Computed values

baddeleyite (ZrO2), molybdenum incorporated on the zirconium sublattice, 1 in 8 | mBEEF | total spin moment m_s of the cell: 2 μ_B | maximum site-projected spin moment: 1.686 μ_B
RbAlF2Cl2 in P4/mmm, #123 | PET-MAD-S 1.6 (machine-learned potential) | mean atomic volume: 19.2 Å3/atom
Ca4IrO6 in R-3c, #167, antimony incorporated on the calcium sublattice (8-fold site), 1 in 16 | r2SCAN | substitution energy: 4.81 eV
ordered AlP0.4As0.6 in Imm2, #44 | WC | hole effective mass (harmonic mean over directions): 0.397 m0
RhCu5 in Cmmm, #65, neutral rhodium monovacancy, 36-atom cell, Cu-rich | HSE06 (remark: doubtful: it includes the strain energy of another functional's geometry) | defect formation enthalpy ΔH_f: 0.95 eV
Hf2Pt2S3Se5 in Cm, sheet, 2 layers | sX-LDA (remark: doubtful) | conduction band minimum below the vacuum level: 5.22 eV
Ta10Nb (001) surface in C2/m, #12, 7.1 Å film | SevenNet-l3i5 (machine-learned potential) | surface energy σ: 2.30 J/m^2
BeTlCl3 in C2/m, #12 | HSE06 | mean atomic volume: 27.3 Å3/atom
LaYCu2O4 in P-3m1, (11-20) surface, 9.2 Å film | PBEsol | surface energy σ: 0.82 J/m^2
Ca3Sn (10-10) surface in P63/m, #176, 12.4 Å film | HSEsol | electronic density of states near the Fermi level (within about 0.2 eV): 0.322 states/eV per atom
Al7NAs6 in R3, #146 | r2SCAN | unit cell dimension a: 10.22 Å | unit-cell edge length c: 9.493 Å
TiPd2Zn3 (110) surface in P4mm, #99, 6.7 Å film | PBEsol | net magnetization: 0.00 μB per atom